Task: estimate the hybrid DFT (HSE06) result for B on Al's site next to Zr on Al's site in wurtzite AlN [P63mc] (charge 0, spin 1/2, about C1 symmetry, nucleus: Al with 4 N at 1.87 to 1.91 Å, 3.03 Å from the atom with the most spin) (remark: the isotropic part lacks core polarization).
Answer: isotropic component of the aluminum-27 hyperfine interaction 38.1 MHz and ²⁷Al anisotropic hyperfine constant b (A∥ = a + 2b) 0.41 MHz